L21 Cu₂TiAl; r²SCAN; highest phonon energy: 41 meV
NiV₃O₈ in C2; r2SCAN+U; theoretical least direct gap: 0.94 eV